Calculated properties

4H-SiC in P63mc, Ga on Si's site next to O on C's site, 4H polytype, charge 0, spin 1/2, on the hexagonal site of Si and the quasi-cubic site of C, about C1 symmetry, nucleus: O with 2 Si at 1.76 Å and 1 Ga at 2.15 Å, part of the defect, 2.45 Å from the atom with the most spin
functional: r2SCAN on HSE06 geometries
remark: the sign means little, as η is near 1
¹⁷O quadrupole coupling constant: -3.90 MHz

gas-phase ligand-exchange intermediate (reactants Nb(CH3)3F2 + Al(CH3)3, products Nb(CH3)4F + Al(CH3)2F), spin singlet, original and newly formed bonds coexisting
functional: PBE0-D3(BJ)//ωB97X-D3(BJ)
remark: not checked against measurements
H_rel (298 K, separated reactants as zero): -48.1 kJ/mol

amorphous In-Zn oxide (In:Zn = 1:3), O atom (bonded to 1 In and 3 Zn; 3.42 Å from the defect) at an O vacancy (charge +2; the missing O was bonded to 2 In and 1 Zn; nearest metals In at 2.4 Å, In at 2.4 Å, Zn at 2.7 Å, Zn at 3.0 Å and Zn at 3.4 Å)
functional: r2SCAN
remark: not checked against measurements; a learned potential made the glass; without the cell's charged background, about 0.2 eV higher per unit of positive charge; with the core hole its sign may differ
initial-state contribution to the O 1s binding energy shift from the average over O atoms in the defect-free film: 0.07 eV
defect-induced initial-state shift in the O 1s binding energy of the same atom: -0.21 eV

a free-standing (011) film of 8 cation layers cut from non-polar orthorhombic (Pbcn) Hf0.5Zr0.5O2, indexed on a 4.9 × 5.7 × 5.2 Å cell, Hf and Zr in alternate planes, with 2 H2O taken up on each face per 38 Å² cell
functional: LDA on r2SCAN+rVV10 geometries
remark: the same calculation in r2SCAN+rVV10 missed its lab check; it may have no barrier to the lower form; only metastable
γ_surf (mean of both faces, relative to the crystal and free H2O at 0 K): 0.21 J m⁻²
adsorption energy per H2O relative to the bare film (negative if favorable): -1.866 eV

protonolysis reaction TaI5(g) + PH3(g) → Ta(PH2)I4(g) + HI(g)
functional: CCSD(T)//ωB97X-D3(BJ)
remark: the same calculation in ωB97M-V missed its lab check on activation energies; the saddle lies below the separated products; its basis overbinds saddles with such heavy atoms, so the barrier is probably too low
ΔH‡ (298 K, singlet path, vs. separated reactants): 63.3 kJ/mol

GaN, Nb_Ga, 1×10²⁰ defects per cm³ in the +1 charge state, 1 unpaired spin each, without phonon-carrier scattering, isotropic average
functional: PBEsol (partly with r2SCAN force constants) + T-matrix and Boltzmann transport
remark: the same calculation in r2SCAN missed its lab check on dopants that give free carriers; the defect's scattering is probably a little low; leaves out scattering by the defect's spin or reorientation; from a small supercell, whose images affect the defect strongly; sensitive to a small gap between the defect's levels
relative reduction in κph (300 K): 54 %
thermal resistivity increment ΔW (300 K): 5.2 m K/kW

gas-phase dissociative ionization e⁻ + CrCp(CO)(NO) → CrCp(NO)⁺ + CO + 2 e⁻
functional: PBE0-D3(BJ)//ωB97X-D3(BJ)
remark: not checked against measurements; a ground state's spin is unsure
minimum energy thermochemically required for the reaction at 0 K: 8.32 eV

aqueous Si–N hydrolysis of the SiF3-NHSiF3 cluster model of SiN_x with water as the attacking species, associative pathway in pure water, 3 extra explicit H2O
functional: ωB97M-V/C-PCM//B3LYP-D4
remark: this method missed its lab check; in ωB97M-V/SMD it lies below a neighboring minimum, so is no barrier from that side
Gibbs free energy change from the isolated reactants to the second transition state (hydrogen transfer) at 25 °C: -9.0 kJ/mol

HfSiO4 in I4_1/amd, tetragonal, nearest-neighbor La_Hf–Y_Hf pair, lowest-energy structure taken separately for each charge
functional: HSE06
remark: the supercell may bias an open shell's anisotropy; not checked against measurements
lowest eigenvalue of the elastic dipole tensor in charge state -1, with the Fermi level at the VBM (positive for lattice expansion): 35.4 eV
intermediate principal component of the defect elastic dipole in charge state -1, Fermi energy at the valence-band maximum, positive for a defect that expands the host: 38.3 eV
elastic dipole tensor, max. principal value (q = -1, EF at VBM, > 0 for expansion): 43.9 eV

β-Ga2O3 (010) surface without adsorbates, C atom (in C4H10Ga; bonded to 3 H and C; 3.0 Å above the adsorbate-free surface's top heavy atom) of reacted GaEt3 (split into C4H10Ga (on O) and C2H5 (on Ga)), adsorption density 0.73 nm⁻²
functional: PBEsol ΔSCF on r2SCAN+rVV10 geometries
remark: its lab check passed, but had no case like this; the surface is metastable, as it has a lower form; other products may be lower
C 1s BE (vs. E_vac of the adsorbate-free surface, one-point calibration to experiment): 290.71 eV

(010)-oriented monoclinic HfO2 between two (001)-oriented TiN electrodes with O added at an areal density of 7.5 nm⁻², added C atom (bonded to 1 O at 1.36 Å, 1 N at 1.42 Å and 2 Ti at 2.08 to 2.17 Å; 1.0 Å outside the electrode's outer plane) at C on O's site (1.0 Å outside the electrode's outer plane) in a stack
functional: r2SCAN
remark: one small model of the interface; includes a wider rearrangement of the stack; atoms move off their sites
ground-state atoms-in-molecules (AIM) charge on C: 0.29 e

InGaZnO4 (amorphous, low density, 5.53 g/cm³), O atom (bonded to 1 In, 1 Ga and 1 Zn; to 1 In, 1 Ga and 2 Zn without the defect; 2.25 Å from the defect) at an O vacancy (charge +2; the missing O was bonded to 1 In, 1 Ga and 2 Zn; nearest metals Zn at 1.5 Å, Ga at 2.3 Å, In at 2.4 Å, Ga at 3.2 Å and Zn at 3.3 Å)
functional: LAK on r2SCAN geometries
remark: such values missed their lab check; a learned potential made the glass
¹⁷O quadrupole coupling C_Q (eQV_zz/h): 3.55 MHz

[Hf(C6H4O2)2(H2O)3](aq), distorted pentagonal bipyramidal, singlet, ligand bound by 4 phenolic O; ligand, in any protonation state: catecholate
functional: ωB97M-V/SMD//B3LYP-D4 with no outer waters
lowest Wiberg bond order from Hf to the ligand's phenolic O: 0.53
highest Wiberg bond order from Hf to the ligand's phenolic O: 0.70
lowest Hf–OH2 Wiberg bond index: 0.34
max. WBI(Hf–OH2): 0.36

(111)-oriented aluminum with 10.9 × 10¹⁴ bromine atoms/cm² added to its bare surface, recoil ejection of AlBr2 from the surface, whole AlBr2 group kicked along the outward surface normal, 2 Al–Br bonds to the surface, group's Al atom 2.06 Å below the topmost atom, 0.83 nm² cell, 0 K
functional: r2SCAN
remark: this method missed its lab check on differences between elements' cohesive energies
energy cost of removing a neutral AlBr2 group with both fragment and surface held rigid: 3.19 eV

Y monomer on Rh(111)
functional: RPBE
remark: the same calculation in r2SCAN+rVV10 missed its lab check on metal adatoms
adatom binding energy relative to the free atom (negative = bound): -5.719 eV

a-In-Zn-O (cation ratio In:Zn = 1:2), Zn atom (neighbours O at 1.99, 2.05, 2.06 and 2.07 Å; H at 1.82 Å; nearest metal Zn at 2.89 Å; 1.82 Å from the defect) at interstitial H (charge -1; as H on metal; nearest metals Zn at 1.8 Å, In at 2.0 Å, Zn at 2.8 Å, Zn at 3.0 Å and In at 3.0 Å)
functional: LAK ΔSCF on r2SCAN geometries
remark: not checked against measurements; a learned potential made the glass; usually not the lowest form at this charge; without the cell's charged background, about 0.2 eV higher per unit of positive charge
Zn 2p core-level binding energy shift relative to the Zn average in the defect-free film: -0.32 eV

elementary step Ir(MeNC(Me)NMe)(CO)2* → Ir(CH3NC(CH3)NCH2)(CO)2* + H* on a CH3-precovered (6.2 nm⁻²) Ir(111) slab, 1.61 nm² cell, Me-amd: N,N'-dimethylacetamidinate
functional: RPBE//rev-vdW-DF2
remark: the reactant is unbound in this method, so this means little
activation energy from the adsorbed reactant: 1.26 eV

pristine cobalt (0001) substrate, surface Co atom (bonded to 9 Co, and to Cl and W of the adsorbate; level with the adsorbate-free surface's top heavy atom; one of 3 alike) beside the adsorbed product of the step WCl5 → WCl4* + Cl*, adsorption density 1.19 nm⁻²
functional: r2SCAN on r2SCAN+rVV10 geometries
remark: the program warned about the relaxation's electronic state; the product may have lower forms
initial-state Bader charge of Co (no core hole): 0.06 e
Bader charge on core-ionised Co, counting the hole's positive charge: -0.04 e
local spin moment ms(Co) in the ground state: 1.74 Bohr magnetons
spin moment on the cobalt atom in the core-hole final state: 0.44 Bohr magnetons

Si0.5Ge0.5(100)-(2×1), with one H on each dimer atom, etch step (*Ge)2(*SiH)Ge(OH) + H2O(g) + H2O(g) → (*Ge)(*SiH)Ge(OH)2 + *GeH + H2O(g) (H2O breaking the Ge-Ge back bond, with a second H2O as the proton's relay), 1.22 nm² cell
functional: rev-vdW-DF2//r2SCAN+rVV10
remark: r2SCAN+rVV10 missed its lab check on barriers; one random arrangement of the alloy
barrier height ΔE‡ above the adsorbed pre-reaction complex: 1.74 eV
ETS (relative to separated reactants): 0.83 eV
activation energy of the reverse reaction starting from the adsorbed products: 0.92 eV

*AlH2(CH2CHCH2) → *AlH(CH2CHCH2) + *H on Ni2Al3(10-11) (Al-terminated)
functional: r2SCAN+rVV10//rev-vdW-DF2
remark: this method puts whole depositions too far uphill
energy of reaction with all species adsorbed separately: -0.19 eV

α-quartz SiO2, B_i, net spin moment: 0 μB for charge +3, 1 μB for charge +2
functional: HISS
remark: one charge is never the lowest (negative U); an unsure charge correction
ΔQ (+3/+2): 5.16 amu^½ Å
largest single-atom relaxation between charge states +3 and +2: 0.81 Å

16.4 Cl atoms nm⁻² on initially bare CoSi2(111) ending in a Si-Co-Si trilayer, 1.10 nm^2 surface supercell
functional: r2SCAN+rVV10
remark: a rebuilt layer, which a real surface needn't reach; r2SCAN+rVV10's magnetism here may be an artefact
Bader charge before modification (mean), lifted surface Si bonded to 3 added Cl: 0.41 e
mean net Bader charge after modification, lifted surface Si atoms bonded to 3 added Cl atoms: 2.21 e

a-Ga-Zn-O (cation ratio Ga:Zn = 1:5), 12 O atoms (those within 4 Å of the defect) at an O vacancy holding one H (charge +1; as H on metal; the missing O was bonded to 4 Zn; nearest metals Zn at 1.6 Å, Zn at 2.0 Å, Zn at 2.1 Å, Zn at 2.9 Å and Zn at 3.5 Å)
functional: r2SCAN
remark: not checked against measurements; a learned potential made the glass; without the cell's charged background, about 0.2 eV higher per unit of positive charge
mean initial-state ΔEB(O 1s) relative to the same atoms with no defect: -0.03 eV

Be_Ti in a-Ti42Si8N50, unweighted average over sites
functional: PBEsol on r2SCAN geometries
remark: not checked against measurements; a learned potential made the glass; only 2 sites gave a value; sites were chosen for an easy hop of the host's atom
attractive interaction energy with a neighbouring Ti vacancy (negative if repulsive): 0.11 eV
migration barrier into a neighboring Ti vacancy: 0.43 eV